{"formula": "TaNbP2", "sg": "Cm", "xc": "RPBE", "remark": "doubtful: it includes the strain energy of another functional's geometry", "energy of formation [eV/atom]": -0.95}
{"formula": "PbBrI", "sg": "P3m1", "xc": "LDA", "calculated smallest direct gap [eV]": 2.055}
{"formula": "SnGe₂SeTe₂(112̄0) surface", "sg": "P3m1", "case": "4.2-Å-thick slab", "xc": "HSE06@PBE", "calculated smallest direct gap [eV]": 1.410}
{"formula": "hexagonal lanthanum(III) oxide", "xc": "PBE", "calculated band gap [eV]": 3.87, "experiment": "band gap = 5.4 eV"}
{"formula": "FeTaSe₄", "sg": "Cm", "xc": "PBE+D3(BJ)", "energy of formation [eV/atom]": -0.56}
{"formula": "zinc germanium dinitride", "sg": "P3m1", "case": "zinc-site bismuth (Bi_Zn), x_Bi = 11.1%", "xc": "r²SCAN", "lattice constant a [Å]": 3.206, "lattice constant c [Å]": 5.438, "mean distance from the doped site to its 4 nearest neighbours [Å]": 2.273, "change in volume per atom [%]": 4.552}
{"formula": "Cu₂HgBr₄", "sg": "I4̄2m", "case": "mercury-site silver (Ag_Hg), 1 out of 5", "xc": "r²SCAN", "lattice constant a [Å]": 5.649, "lattice constant c [Å]": 12.00, "mean distance from the doped site to its 4 nearest neighbours [Å]": 2.676, "change in volume per atom [%]": -0.761}
{"formula": "lithium aluminum disulfide(112̄0) surface", "sg": "R3m", "case": "7.6-Å-thick slab", "xc": "HSE06@PBE", "electron affinity [eV]": 3.17}